Computed values

| Compound | Symmetry | expt. | Method | Remark | Result |
|---|---|---|---|---|---|
| La3SiO2N3 | Fmm2 | - | r2SCAN | - | electrons per atom (filled shells, La 5d) 1.3; band centre from the valence band top (filled shells, La 5d) -3.12 eV; electrons per atom (filled shells, La 4f) 0.2; band centre from the valence band top (filled shells, La 4f) -2.27 eV; electrons per atom (filled shells, Si 3p) 1.0; band centre from the valence band top (filled shells, Si 3p) -4.20 eV |
| IrNbSi | Pnma | - | r2SCAN | - | interband ε2 (0.5 eV) 34; interband ε2 (0.75 eV) 30; interband ε2 (1 eV) 29; interband ε2 (1.25 eV) 26; interband ε2 (1.5 eV) 30; interband ε2 (2 eV) 27 |
| AuFeTi2 | P4/mmm | - | r2SCAN | - | mean Bader charge (Ti) 1.29 e; mean Bader charge (Fe) -1.19 e; mean Bader charge (Au) -1.39 e |
| BiFr3F6 | P21/c | - | r2SCAN | - | electrons per atom (filled shells, Bi 6s) 1.9; band centre from the valence band top (filled shells, Bi 6s) -7.17 eV; electrons per atom (filled shells, Bi 6p) 1.0; band centre from the valence band top (filled shells, Bi 6p) -3.70 eV; electrons per atom (filled shells, F 2p) 5.7; band centre from the valence band top (filled shells, F 2p) -2.47 eV |
| CrEu2O3 | Immm | - | r²SCAN+U | - | quadrupole coupling size (Cr) 17.5 MHz; highest NQR line (Cr) 9.40 MHz |
| ZnIrKH6 | P312 | - | r2SCAN | - | field gradient Vzz (K) -2.36 ×10²¹ V/m²; field gradient's asymmetry (K) 0.00; quadrupole coupling size (K) 3.44 MHz; highest NQR line (K) 1.72 MHz; field gradient Vzz (Zn) 11.2 ×10²¹ V/m²; field gradient's asymmetry (Zn) 0.00 |
| Co3Fe2 | C2/m | - | r2SCAN | - | site moments (Fe) 2.90 μB |
| FeCrAs4 | P2/m | - | r2SCAN | metallic, and in good metals electrons carry most of the heat | bulk over shear modulus 1.29; longitudinal sound speed 5.64 km/s; transverse sound speed 3.48 km/s; mean sound speed 3.84 km/s; Debye temperature 450 K; minimum lattice thermal conductivity 1.1 W/(m K) |
| TaNb6Mo5 | Cmmm | - | r2SCAN | - | interband ε2 (3 eV) 21; interband ε2 (5 eV) 21 |
| MnH2S2O8 | P21/c | density 2.389 g/cm³ (298 K, pycnometry) | r²SCAN+U | - | shear modulus 17.3 GPa; Young's modulus 43.8 GPa; Poisson ratio 0.27; density 2.63 g/cm³; hydrostatic bulk modulus 26.2 GPa; universal anisotropy index 1.2 |
| C11H12O3 | C2 | - | r²SCAN+rVV10 shifted to the HSE06 gap | - | onset of direct absorption at 1 per μm 4.00 eV; calculated onset above band gap 0.34 eV; onset of direct absorption at 10 per μm 4.37 eV; direct absorption at 589 nm 0.00 per μm; efficiency of an ideal solar cell 0.5 μm thick by direct absorption 0.0 % |
| Ca2MgIn9 | P4/mmm | - | r2SCAN | - | unscreened plasma energy of free electrons 6.79 eV; least unscreened plasma energy over polarisations 6.11 eV; lowest plasmon 11.44 eV; plasmonic quality −ε1/ε2 at 633 nm 1.8; sunlight absorbed by an opaque piece 16 %; daylight through a 10 nm film 19 % |